Calculated properties

Formula  Space group  Case  Functional  Result
(110)-oriented NiCu8 surface  No. 139  no spin  r2SCAN  E_surf 1.75 J m-2
FeCo3Al2  No. 164  -  r2SCAN  G 118 GPa; E-modulus 294 GPa